DFT results

MgZn3O4 [R3m] (-1% uniaxial strain along [1-100]) was studied in GGA-PBEsol (remark: doubtful: the differences between the cells may be largely numerical noise or rounding), where its mean electron mass equals 0.18 electron masses.
Within r²SCAN, OsC2 [Pmmn] (on the lattice of OsB2) is found to have a density of states within about 0.4 eV of the Fermi level of 0.275 states/eV per atom.